| compound | space group | theory | result |
|---|---|---|---|
| K3Au3P2 | R-3m | r²SCAN+D4 | theoretical band-gap energy 1.4 eV |
| CdZnS2 | P-4m2 | MS1 | V/N 23 Å^3/atom |
| LiRhAl2 | Fm-3m | hybrid DFT (HSE06) | DOS near EF (about ±0.2 eV) 0.303 states/eV per atom; average Fermi velocity 10.01 10⁵ m/s |
| Mg₅STe₄ | Imm2 | DFT (r2SCAN) | ΔHf -1.2 eV/atom |